First-principles data

| Formula | Symmetry | Case | Theory | Remark | Result |
|---|---|---|---|---|---|
| Sr4BiTe2Br | I4/mmm | - | DFT (PBEsol) | - | mh* (harmonic average over directions) 0.358 mₑ; G_VRH 19.19 GPa; Young's modulus (Voigt–Reuss–Hill average) 47.82 GPa; c11 81.03 GPa; c12 9.38 GPa |
| Ga2Au2Y | Cmme | silicon dopant on a gallium site (SiGa) (4-fold site), 1 out of 12 | HSE06 hybrid DFT | - | electronic DOS in a window of about ±0.4 eV centered on the Fermi energy 0.352 states/eV per atom |
| SnPbAg2Cl6 | R3 | fluorine dopant on a chlorine site (FCl) (site 1 of 2), 1 out of 24 | HSE06 hybrid DFT | - | computed largest energy gap near the Fermi level 3.808 eV; computed HOMO-LUMO energy gap ΔEHL 3.808 eV |
| MoSi2O6 | C2/c | (001) surface, 9.7 Å film | DFT (PBEsol) | - | E_vac − E_CBM 6.69 eV |
| InCdPS(11-20) surface | R3m | thickness t = 8.3 Å | DFT (PBEsol) | - | γ_surf 0.55 J/m2 |
| TaPt8 | I4/mmm | (001) surface, 5.9 Å film | r2SCAN meta-GGA | - | work function 5.31 eV |
| PtSn3S8 | P2/m | 2D form, N = 2 layers | MS-PBEl | - | ionization potential 6.48 eV |
| D019 InTi3(10-10) surface | - | thickness t = 5.1 Å | HSE06 hybrid DFT | doubtful: it includes the strain energy of another functional's geometry | γ_surf 1.71 J/m2 |